The reaction C3H8(g) → CH(CH3)2* + H* (dissociative adsorption; CH(CH3)2 goes to the Al adatom and H to the N rest atom) at an adatom and the nearest rest atom (bare Al and bare N) on clean (2×2)-reconstructed AlN(000-1) with aluminum adatoms (1.00 nm² simulation cell) was studied in r²SCAN+rVV10, where its C-Al distance at the transition state (a bond that the reaction forms) equals 2.25 Å, its H-N distance at the transition state (a bond that the reaction forms) equals 1.38 Å, its C-H distance at the transition state (a bond that the reaction breaks) equals 1.48 Å and its lower bound on the transition state's imaginary frequency equals 1435 cm-1.